TlFe2Cl8 (C2/m) by r²SCAN+U+rVV10 → hole mass (at 2° from c) 1.6 m_e, hole mass (along b) 6.5 m_e, hole mass (at 2° from the normal to the bc plane) 17 m_e
C7H6ClNO5 (P2_1) by r²SCAN+rVV10 → hole mass (at 9° from [10−1]) 26 m_e, hole mass (along b) 31 m_e
Sc2UO6 (P4_2/mnm) by r2SCAN → hole mass (in the ab plane) 2.9 m_e, hole mass (along c) 1.3 m_e
KCdAuS2 (P2/c) by r²SCAN+rVV10 → hole mass (at 5° from the normal to the bc plane) 0.69 m_e, hole mass (along b) 1.0 m_e, hole mass (at 5° from c) 1.8 m_e
KTcH2F8 (P-1) by r²SCAN+rVV10 → hole mass (at 6° from a) 48 m_e
SrB2Se6 (Cmc2_1) by r²SCAN+rVV10 → hole mass (along c) 0.83 m_e, hole mass (along b) 3.4 m_e, hole mass (along a) 6.5 m_e
LaBiS3 (P2_1/m) by r²SCAN+rVV10 → hole mass (along b) 2.4 m_e, hole mass (at 4° from a) 3.3 m_e, hole mass (at 4° from the normal to the ab plane) 16 m_e
Ca3Mg2V3O12 (I4_1/acd) by r²SCAN+U → hole mass (in the ab plane) 13 m_e, hole mass (along c) 13 m_e
C6H6N2O4 (Pc) by r²SCAN+rVV10 → hole mass (at 23° from [101]) 7.9 m_e, hole mass (along b) 8.1 m_e, hole mass (at 27° from a) 22 m_e
Ba3LaRuIrO9 (P6_3mc) by r2SCAN → hole mass (in the ab plane) 3.1 m_e, hole mass (along c) 12 m_e
Zn3SeS2 (Cc) by r2SCAN → hole mass (normal to the ab plane) 0.50 m_e, hole mass (along b) 1.0 m_e, hole mass (along a) 1.0 m_e
LaAlNpO6 (P-31c) by r2SCAN → hole mass (along c) 27 m_e
FrK2H3 (P-3m1) by r²SCAN+rVV10 → hole mass (in the ab plane) 1.6 m_e, hole mass (along c) 0.45 m_e
AuCl5 (Cmcm) by r²SCAN+rVV10 → hole mass (along a) 1.2 m_e, hole mass (along b) 1.8 m_e
Li4Mn3Sb(PO4)4 (P1) by r²SCAN+U → hole mass (along a) 3.8 m_e, hole mass (along b) 9.7 m_e
gallium(III) antimonide (GaSb) (R-3m) by r²SCAN+rVV10 → hole mass (in the ab plane) 0.29 m_e, hole mass (along c) 0.14 m_e; vs measured: GaSb (F-43m): hole mass = 0.4 m_e (298 K), hole mass = 0.28 m_e
La2Bi7O14 (P1) by r2SCAN → hole mass (at 17° from the normal to the ac plane) 2.4 m_e, hole mass (at 10° from a) 6.0 m_e, hole mass (at 2° from the normal to the ab plane) 40 m_e
MnAl2Te4 (I-4) by r²SCAN+rVV10 → hole mass (in the ab plane) 1.7 m_e, hole mass (along c) 1.3 m_e
KBiSnS3 (P2_1/m) by r²SCAN+rVV10 → hole mass (at 4° from c) 0.73 m_e, hole mass (along b) 1.7 m_e, hole mass (at 4° from the normal to the bc plane) 11 m_e
thulium triiodide (TmI3) (C2/m) by r²SCAN+rVV10 → hole mass (at 19° from the normal to the ab plane) 0.68 m_e, hole mass (at 19° from a) 1.7 m_e, hole mass (along b) 3.4 m_e
AsN2H6 (P-1) by r²SCAN+rVV10 → hole mass (along a) 0.090 m_e, hole mass (at 6° from c) 20 m_e, hole mass (at 5° from the normal to the ac plane) 42 m_e
RhGeTe3 (R-3) by r²SCAN+rVV10 → hole mass (in the ab plane) 1.5 m_e, hole mass (along c) 0.63 m_e
RbB3O5 (P212121) by r2SCAN → hole mass (along a) 8.7 m_e, hole mass (along c) 14 m_e, hole mass (along b) 23 m_e
C4H12AlN (P2_1/c) by r²SCAN+rVV10 → hole mass (normal to the ab plane) 1.3 m_e, hole mass (along a) 2.2 m_e
Pb3VBr2Cl6 (C2/m) by r²SCAN+U+rVV10 → hole mass (along b) 29 m_e
C19H15NO3S (P-1) by r²SCAN+rVV10 → hole mass (along b) 1.6 m_e, hole mass (at 6° from a) 35 m_e
nickel tantalate (NiTa2O6) (Pbcn) by r²SCAN+U → hole mass (along c) 1.8 m_e, hole mass (along b) 10 m_e, hole mass (along a) 11 m_e
C17H16ClN2O2P (P-1) by r²SCAN+rVV10 → hole mass (at 13° from a) 1.8 m_e, hole mass (at 14° from the normal to the ac plane) 7.6 m_e
LiAg2Bi3S6 (C2/m) by r2SCAN → hole mass (along b) 0.30 m_e, hole mass (at 2° from c) 0.40 m_e, hole mass (at 2° from the normal to the bc plane) 5.0 m_e
La3VO6 (Cmc2_1) by r²SCAN+U → hole mass (along c) 12 m_e, hole mass (along b) 16 m_e, hole mass (along a) 17 m_e
C18H13BrS (P-1) by r²SCAN+rVV10 → hole mass (at 3° from a) 2.9 m_e, hole mass (at 15° from [01−1]) 19 m_e
CuScSnS4 (Imma) by r2SCAN → hole mass (along a) 0.57 m_e, hole mass (along c) 0.90 m_e, hole mass (along b) 1.4 m_e